Computed values

Crystal, System, Theory, Remark, "Defect formation energy at the Fermi level of the electrode, relative to Si and hcp Ti [eV]"
Si on Ti's site in a stack of amorphous HfO2 between TiN(001) electrodes with 5.2 more O per nm², "0.9 Å from the electrode's outer plane at interface 1, at a site bonded to 5 N + 1 O, 8.6×10¹³ per cm²", PBEsol, one site in one model; the defect moves or rebonds away from this site; includes another atom's leaving its site; not checked against measurements, 1.18